First-principles data

We ran PBEsol on Mg₂La₃Sn intermetallic (Cmmm) and found that its average volume per atom is 29.5 Å3/atom.

We ran HSE06 on Y2Hf4C3N3 (P2/m) (1 + 1 superlattice) and found that its density of states within about 0.4 eV of the Fermi energy is 0.121 states/eV per atom.

We ran r²SCAN on LaYZn₂As₂O₂ (P4mm) ((1+1) SL) and found that its electron band mass is 0.25 m₀.

We ran BEEF-vdW on palladium platinum nickel silicide (PdPt₂NiSi₂) (P3m1) and found that its theoretical bandgap is 0.00 eV.

When yttrium bismuth oxide (Y₂BiO₂) (I4/mmm) is calculated with r²SCAN, the average volume per atom is 20.2 Å3/atom.

We ran rSCAN on rock salt indium(III) phosphide (Fm-3m) and found that its density of states within about 0.4 eV of the Fermi energy is 0.456 states/eV per atom.

When HfTiAg₂ intermetallic (P4mm) ((1+1) SL) is calculated with r²SCAN, the average volume per atom is 18.4 Å3/atom.

When a 2D sheet of manganese gallium selenide (Mn₂Ga₂Se₅) (bilayer, one layer rotated by 180°, Se over deeper-lying Se) is calculated with BEEF-vdW, the work function φ is 4.31 eV.